C1 Pd1 in P-3 by r2SCAN+rVV10 => atomic volume 11.9 Å3/atom
As1 P1 Sr1 Zn2 in P2/m by DFT (r2SCAN) => atomic volume 21.4 Å3/atom